DFT results

| Formula | Case | Theory | Remark | Energy relative to the wz film [meV per formula unit] |
|---|---|---|---|---|
| boron-doped Al0.67Sc0.33N, hexagonal BN-like polymorph with planarity enforced, 8.33% cation-site doping | in-plane lattice fixed to that of wurtzite (0001) at 0% biaxial strain, one Al28Sc16B4N48 special quasirandom structure | PBEsol | not checked against measurements | 157.6 |
| flat-layered hexagonal phase of GaN, with out-of-plane buckling not allowed | on a wurtzite-phase (0001) template at +3% epitaxial strain | HSE06 on r²SCAN+rVV10 geometries | not checked against measurements | 448.9 |
| gadolinium-doped AlN, hexagonal BN-like polymorph with planarity enforced, 16.7% cation-site doping | in-plane lattice fixed to that of wurtzite (0001) at 0% biaxial strain, one Al40Gd8N48 special quasirandom structure | r²SCAN+rVV10 | not checked against measurements | 429.9 |
| layered hexagonal (held flat) AlN with Mg on 16.7% of the cation sites and Ta on 8.33% of the cation sites | clamped to the wurtzite phase's (0001) plane at -3% biaxial strain, one quasi-random Al36Mg8Ta4N48 cell | r2SCAN | not checked against measurements | 566.0 |
| lutetium-doped AlN, hexagonal BN-like polymorph with planarity enforced, 16.7% cation-site doping | in-plane lattice fixed to that of wurtzite (0001) at -1% biaxial strain, one Al40Lu8N48 special quasirandom structure | HSE06 on r²SCAN+rVV10 geometries | not checked against measurements | 460.1 |
| boron-doped AlN, hexagonal BN-like polymorph with planarity enforced, 16.7% cation-site doping | in-plane lattice fixed to that of wurtzite (0001) at +1% biaxial strain, one Al40B8N48 special quasirandom structure | LDA | not checked against measurements | 324.7 |
| lanthanum-doped GaN, hexagonal BN-like polymorph with planarity enforced, 8.33% cation-site doping | in-plane lattice fixed to that of wurtzite (0001) at 0% biaxial strain, one Ga44La4N48 special quasirandom structure | r2SCAN | not checked against measurements | 492.4 |
| boron-doped GaN, hexagonal BN-like polymorph with planarity enforced, 16.7% cation-site doping | in-plane lattice fixed to that of wurtzite (0001) at -3% biaxial strain, one Ga40B8N48 special quasirandom structure | HSE06 on r²SCAN+rVV10 geometries | not checked against measurements | 424.8 |
| indium-doped AlN, hexagonal BN-like polymorph with planarity enforced, 33.3% cation-site doping | in-plane lattice fixed to that of wurtzite (0001) at -2% biaxial strain, one Al32In16N48 special quasirandom structure | LDA | not checked against measurements | 651.1 |
| yttrium-doped Al0.75Sc0.25N, hexagonal BN-like polymorph with planarity enforced, 8.33% cation-site doping | in-plane lattice fixed to that of wurtzite (0001) at +2% biaxial strain, one Al32Sc12Y4N48 special quasirandom structure | r2SCAN | not checked against measurements | 168.9 |
| magnesium-doped ZnO, hexagonal BN-like polymorph with planarity enforced, 16.7% cation-site doping | in-plane lattice fixed to that of wurtzite (0001) at +3% biaxial strain, one Zn40Mg8O48 special quasirandom structure | LDA | not checked against measurements | 94.7 |
| layered hexagonal (held flat) GaN with Lu on 8.33% of the cation sites | clamped to the wurtzite phase's (0001) plane at -2% biaxial strain, one quasi-random Ga44Lu4N48 cell | PBEsol | not checked against measurements | 579.2 |